Computed values

With PBEsol, we obtain for the band of the C-C stretch of CH2 bonded to two C (mixed with the bend of CH bonded to two C and Ir; the 4th highest in wavenumber of 4 such; one mode per cell) at the reacting site after the step O-H* + Ir(EtCp)(cod) → O-Ir(cod)* + EtCpH (cod = 1,5-cyclooctadiene) on alpha-cristobalite SiO2 (101) surface carrying 4.9 × 10¹⁴ single silanols/cm² (slab model with a cell area of 1.6 nm²) (remark: not checked against measurements; another conformer than in r2SCAN+rVV10; the product may have lower forms) an infrared intensity I⊥ (per cell, field perpendicular to the surface plane) of 1.1 km/mol.
Calculations on the band of the C-C stretch of CH bonded to two C (mixed with the bend of CH bonded to two C; the 2nd highest in wavenumber of 3 such; one mode per cell) at the reacting site after the step Si-H* + CoCp2 → Si-C5H5* + CoH(C5H5) on Si(100)-(2×1), with one H on each dimer atom (1.2 nm² cell) with PBEsol (remark: not checked against measurements; the product may have lower forms) yield an infrared intensity I⊥ (per cell, field perpendicular to the surface plane) of 0.9 km/mol.